{"compound": "AlGeTe", "space_group": "P-3m1, no. 164", "method": "DFT-HSE06", "theoretical E_gap [eV]": 1.22}
{"compound": "Au3CaGa4(112) surface", "space_group": "P4/mmm, no. 123", "method": "r²SCAN+rVV10", "surface energy [J/m²]": 0.99}
{"compound": "Mg5SSe3Te(01-12) surface", "space_group": "R3m, no. 160", "method": "r²SCAN+rVV10", "surface energy [J/m²]": 0.69}
{"compound": "SSb3Te2", "space_group": "P-3m1, no. 164", "method": "r²SCAN+rVV10", "net magnetic moment μ [μB/atom]": 0.00}
{"compound": "O25Ti4W6", "space_group": "Cmmm, no. 65", "method": "r²SCAN+U", "E_f [eV/atom]": -2.56}
{"compound": "Al13Ti7", "space_group": "P4/mmm, no. 123", "system": "ISPIN = 1", "method": "DFT-r2SCAN", "crystallographic density Dx [g/cm³]": 3.62, "cohesive energy [eV/atom]": 4.38, "DOS at EF [per eV per atom]": 0.562}
{"compound": "HfP2S6", "space_group": "R3, no. 146", "method": "r²SCAN+rVV10", "E_f [eV/atom]": -0.79}
{"compound": "As6Sn5(0001) surface", "space_group": "R3m, no. 160", "method": "RPBE", "COOH adsorption energy (RPBE) [eV]": 0.70}
{"compound": "AgHgO4V(010) surface", "space_group": "C2/c, no. 15", "method": "DFT-r2SCAN", "valence band maximum below the vacuum level [eV]": 5.95}
{"compound": "F5Mg2NaO2Sr2", "space_group": "I4/mmm, no. 139", "method": "r²SCAN+rVV10", "E_f [eV/atom]": -3.48}
{"compound": "Lu3Zr2Bi3", "space_group": "P63/mcm", "system": "(0001) surface", "method": "r²SCAN+rVV10", "surface energy [J/m²]": 1.36}
{"compound": "AgH3Zr2", "space_group": "P4/mmm, no. 123", "method": "DFT-r2SCAN", "average volume per atom [Å³ per atom]": 11.6}